DFT results

[r2SCAN] Ni₂SbSr₅ (space group I4/mcm) (remark: the magnetic order is undecided): maximum atomic magnetic moment μ_max = 0.05 μB, saturation magnetization = 0.01 T, unsigned degree of spin polarisation at E_F = 3 %
[r2SCANh] O₅Sc₂Ti (space group Cmc2₁): magnetic moment = 0.00 μB/atom
[r2SCAN] HgLaPb (space group P6₃/mmc): heat of formation = -0.68 eV/atom
[r2SCAN] O₆RuScSr₂ (space group C2/m): E(lowest collinear) − E(noncollinear) = 0.0 meV per magnetic atom, noncollinear stabilization energy with the crystal structure held fixed = 0.0 meV per magnetic atom, E(lowest coplanar or collinear) − E(noncoplanar) = 0.0 meV per magnetic atom, stabilization energy of the most stable spin configuration found, collinear or not, relative to the trial's own configuration = 2.0 meV per magnetic atom, net moment per magnetic atom from an unconstrained noncollinear calculation = 0.00 μB, μ₀M (noncollinearity allowed) = 0.00 T